DFT results

crystal; space group; method; result
cesium gallium bromide Cs5GaBr6; No. 12; r2SCAN+rVV10; "mean Bader basin volume V_Bader of Cs 40.5 Å3; mean Bader basin volume V_Bader of Ga 28.0 Å3; mean Bader basin volume V_Bader of Br 46.5 Å3"
ordered BaGe0.5Si1.5; No. 69; DFT (r2SCAN); "mean Bader basin volume V_Bader of Ba 27.9 Å3; mean Bader basin volume V_Bader of Ge 27.1 Å3; mean Bader basin volume V_Bader of Si 25.0 Å3"
lanthanum rhodium germanide La4RhGe; No. 15; DFT (r2SCAN); "mean Bader basin volume V_Bader of La 28.9 Å3; mean Bader basin volume V_Bader of Rh 26.2 Å3; mean Bader basin volume V_Bader of Ge 34.5 Å3"
intermetallic Ti2V3Ni; No. 166; DFT (r2SCAN); "mean Bader basin volume V_Bader of Ti 11.5 Å3; mean Bader basin volume V_Bader of V 14.6 Å3; mean Bader basin volume V_Bader of Ni 17.8 Å3"
intermetallic Y3Mg3RhZn2; No. 189; DFT (r2SCAN); "mean Bader basin volume V_Bader of Y 18.4 Å3; mean Bader basin volume V_Bader of Mg 8.5 Å3; mean Bader basin volume V_Bader of Rh 45.6 Å3; mean Bader basin volume V_Bader of Zn 36.7 Å3"
Hf3GeO8; No. 215; DFT (r2SCAN); "mean Bader basin volume V_Bader of Hf 9.7 Å3; mean Bader basin volume V_Bader of Ge 6.7 Å3; mean Bader basin volume V_Bader of O 11.5 Å3"
RhPt3Bi4; P2/m; DFT (r2SCAN); "mean Bader basin volume V_Bader of Rh 19.3 Å3; mean Bader basin volume V_Bader of Pt 22.4 Å3; mean Bader basin volume V_Bader of Bi 23.4 Å3"
yttrium sulfide Y2S; No. 129; r2SCAN+rVV10; "mean Bader basin volume V_Bader of Y 23.9 Å3; mean Bader basin volume V_Bader of S 26.8 Å3"